DFT results

Ag5ScO9 (P1) (close dopant pair) was studied in optB88-vdW, where its calculated widest gap near the Fermi level equals 0.483 eV and its calculated gap between filled and empty levels equals 0.483 eV. Within HISS, Ni2CuBi4 (P21/m) is found to have a density of states within about 0.4 eV of the Fermi level of 0.270 states/eV per atom.